First-principles data

Formula	Symmetry	Case	Functional	Remark	Static dielectric constant ε0
monoclinic Ba₂BiTaO₆	-	uniaxial strain ∥ [100]: +1%	DFT-PBEsol	-	75
RbReO₄ (rubidium perrhenate)	I4₁/a	-	DFT-r2SCAN	-	5
BaSrO2	P-6m2	-1% uniaxial strain along [11-20]	DFT-PBEsol	-	18
CaSrSTe	R3m	-	DFT-PBEsol	-	12
Ga₂AlAs₂P	Imm2	-	DFT-PBEsol	doubtful	13
Cs₂KRbSe₆	Cm	-	DFT-PBEsol	doubtful	10
Na₂H₂Te	C2/c	-	DFT-PBEsol	-	9
BaFCl	P4/nmm	-	DFT-PBEsol	-	9